{"formula": "orthorhombic Ti2TaCo8Al", "sg": "Pmm2", "xc": "r2SCAN", "remark": "doubtful", "cell parameter a [Å]": 4.709, "b lattice parameter [Å]": 4.716, "lattice parameter c [Å]": 6.677}
{"formula": "tetragonal Mg6IrZn", "sg": "I4/mmm", "case": "Pt incorporated on the Ir sublattice, 20% Pt", "xc": "LDA", "electronic DOS in a window of about ±0.4 eV centered on the Fermi energy [states/eV per atom]": 0.310}
{"formula": "cubic ordered Mg0.5Zn0.5Ag", "sg": "Fm-3m", "xc": "r2SCAN", "electronic DOS in a window of about ±0.4 eV centered on the Fermi energy [states/eV per atom]": 0.264}
{"formula": "monoclinic Mg2ZnCd3Se4Te2", "sg": "Cm", "xc": "MACE-MPA-0 (machine-learned potential)", "speed of sound (shear waves, polycrystal) [km/s]": 1.847, "θ_D from elastic constants [K]": 198.2}
{"formula": "Cu7Zn2Ga2", "sg": "Imm2", "xc": "PBEsol", "remark": "without LO-TO splitting", "highest optical phonon frequency at Γ [cm⁻¹]": 252}
{"formula": "TiIrGe", "sg": "P-6m2", "case": "Sb substituting for Ge, 1 in 12", "xc": "HSE06", "remark": "doubtful", "ΔE_sub [eV]": 0.8}
{"formula": "monoclinic Sr3In4Ge2 (010) surface", "sg": "C2/m", "case": "9.2 Å film", "xc": "r2SCAN", "average nearest-neighbor distance ⟨d_NN⟩ [Å]": 2.914, "slab thickness d between the centres of the outermost atoms [Å]": 7.507, "shortest nearest-neighbor distance [Å]": 2.671}
{"formula": "monoclinic CuNbO3", "sg": "P2_1/c", "xc": "SG4", "electron effective mass m* [mₑ]": 1.21}
{"formula": "monoclinic Nb4IrPd3Si4", "sg": "Pm", "case": "neutral vacancy on the Si sublattice (site 4 of 4), 24-atom cell, from the pure elements", "xc": "r2SCAN", "formation energy [eV]": 3.0}
{"formula": "tetragonal BaZn2AlSn (100) surface", "sg": "I4mm", "case": "6.9 Å film", "xc": "HSE12+SOC", "calculated energy gap [eV]": 0.0}
{"formula": "tetragonal Ti2CuAu3", "sg": "P4mm", "xc": "r2SCAN", "cell volume per atom [A^3/atom]": 16}
{"formula": "Cd4Zn2S3Se3", "sg": "Cm", "xc": "DD-r²SCANH", "calculated largest gap near E_F [eV]": 2.215, "calculated electronic gap between occupied and empty levels [eV]": 2.215}